Task: estimate the r2SCAN result for AlTi4Se8 in F-43m, No. 216.
Answer: formation energy -1.29 eV/atom

Q: What does r2SCAN+rVV10 give for In5Te3 in Cmcm, No. 63?
A: The DOS at EF with SOC is 0.34 per eV per atom.